[ωB97M-V/C-PCM//B3LYP-D4] Si-Si bond cleavage in Si(SiH3)F2-SiH3 (a cluster model of silicon) by HF2⁻ in aqueous solution, 4 further explicit waters, etchant at 1 mol/L, associative path (remark: this method missed its lab check; in ωB97M-V/SMD it lies below a neighboring minimum, so is no barrier from that side): relative Gibbs energy of TS4 (2 H transfers, 25 °C, separated reactants taken as zero) = 27.1 kJ mol⁻¹
[transition-state theory with Eckart tunneling on PW6B95-D3(BJ)//ωB97X-D3(BJ)] SiH(CH3)3 + SiH3N(CH3)2 → SiH(CH3)2(N(CH3)2) + SiH3CH3 (ligand exchange, gas phase) (remark: not checked against measurements): decadic logarithm of the reaction rate constant in cm³ per molecule per second at 100 °C in the high-pressure limit = -42.7, decadic logarithm of the reaction rate constant in cm³ per molecule per second at 200 °C in the high-pressure limit = -37.2, decadic logarithm of the reaction rate constant in cm³ per molecule per second at 300 °C in the high-pressure limit = -33.5, decadic logarithm of the reaction rate constant in cm³ per molecule per second at 400 °C in the high-pressure limit = -30.9
[rev-vdW-DF2] a-InGaZnO4 (6.9 OH/nm²), band of the Si-Cl stretch of Cl bonded to Si (mixed with the Si-Si stretch of Si bonded to three Cl and Si; the higher in wavenumber of 2 such; one mode per cell) at the reacting site after the step O-H* + O-Si(SiCl3)Cl2* → (O)2Si(SiCl3)Cl* + HCl (earlier: Si2Cl6 binds at O-H and loses Cl as HCl; SiCl3 = trichlorosilyl), 1.2 nm² cell (remark: not checked against measurements; one small patch, and a learned potential made the glass; the product may have lower forms): surface-normal component of the infrared intensity per cell = 15 km/mol
[PBEsol on HSE06 geometries] α-quartz silica in No. 154, Si-site Bi (BiSi), charge 0, spin 1/2, about C1 symmetry: combined contribution of all bismuth atoms to the net spin magnetisation = 0.22 electrons, combined contribution of all oxygen atoms to the net spin magnetisation = 0.77 electrons, combined contribution of all silicon atoms to the net spin magnetisation = 0.02 electrons
[r2SCAN on r2SCAN+rVV10 geometries] hydroxyl-terminated monoclinic HfO2 (-111) (terminal OH: 2.3 nm⁻², bridging OH: 2.3 nm⁻², H2O: 2.3 nm⁻²), C atom (bonded to 2 O and C) of intact adsorbed acetic acid, coverage 0.76 per nm² (remark: at best metastable, as a reacted form is lower): atoms-in-molecules (AIM) charge on C in the ground state = 1.61 e
[HSE06 hybrid DFT] wurtzite aluminum nitride in No. 186, Si–Zn defect pair (SiAl–ZnAl), charge +1, spin 1/2, about C1 symmetry, nucleus: Al with 4 N at 1.86 to 1.92 Å, 1.9 Å from the atom with the most spin (remark: the isotropic part lacks core polarization): smallest-magnitude principal value of the ²⁷Al hyperfine tensor = -23.3 MHz, aluminum-27 A-tensor principal value ranked second by magnitude = -26.6 MHz, largest-magnitude principal value of the ²⁷Al hyperfine tensor = -27.3 MHz
[PBEsol ΔSCF on r2SCAN geometries] HfZrO4 in Pc, C on O's site next to Ga on Hf's site, polar orthorhombic phase, Hf and Zr in alternate (001) planes, charge +3, on the O site with 2 Zr at 2.04 to 2.16 Å and 1 Hf at 2.13 Å, atom: C with 3 O at 1.41 to 1.44 Å, 1 Ga at 1.94 Å, 1 Hf at 2.82 Å and 1 Zr at 2.84 Å, part of the defect (remark: such values missed their lab check): C 1s XPS chemical shift vs. C on the O site (q = -2) = 8.26 eV
[r2SCAN meta-GGA] an extra O atom in amorphous Cu50Ta50, in one cell, at the highest saddle of the easiest endless path, with nearby atoms Cu 1.93, Ta 2.01, Ta 2.06, Ta 2.36 Å away, without zero-point energy (remark: not checked against measurements; for H in metallic glasses such barriers are mostly above the measured ones; a learned potential made the glass): activation energy of permeability (per atom, from triplet-state O2 gas) = -2.12 eV, activation energy for diffusion = 2.04 eV
[harmonic transition-state theory on optB88-vdW//rev-vdW-DF2] reaction Ru(C2H5)Cl3* + H* → RuCl3* + C2H6* on the Al/Ru-terminated RuAl(110) surface (remark: the same calculation in rev-vdW-DF2 missed its lab check on barriers; the saddle is only one stage's, and another may be higher; DFT didn't follow the whole path): log10 of the forward rate constant in s⁻¹ at 200 °C, per site at unit coverages = 4.7, log10 of the forward rate constant in s⁻¹ at 300 °C, per site at unit coverages = 6.3, log10 of the forward rate constant in s⁻¹ at 400 °C, per site at unit coverages = 7.4, log₁₀(k_−1/s⁻¹), reverse step, per site with θ = 1 for each reacting adsorbate, T = 300 °C = 9.7
[r2SCAN+rVV10] pristine Ni(111), O atom (in C6H5CoO; bonded to C, and to Ni of the surface) of the adsorbed product of the step CoCp(CO)2 → Co(C5H5)(CO)* + CO*, coverage 1.20 per nm² (remark: the product may have lower forms): length of the O–C bond = 1.23 Å, O–Ni(surf) bond length = 2.03 Å, height above the topmost non-hydrogen atom of the adsorbate-free surface = 2.0 Å
[ωB97M-V//ωB97X-D3(BJ)] gaseous Pt(CH3CH(CH3)O)F5 (remark: a species has a lower, rearranged form): ground-state spin multiplicity = 3
[HSE06 ΔSCF] SiO2 on (110) silicon, Si atom (bonded to 3 O at 1.62 to 1.64 Å and 1 Si at 2.54 Å; 1.4 Å from the defect's centre; 2.2 Å into the amorphous SiO2 from the interface) at an O vacancy (charge 0; 0.9 Å into the amorphous SiO2 from the interface) in a stack (remark: atoms' shifts narrowly missed their lab check; one small model of the interface; the frozen core made Si's shifts 12% too large in test molecules; includes this model's interface dipole): Si 2p core-level shift relative to the mean binding energy inside defect-free Si = 2.86 eV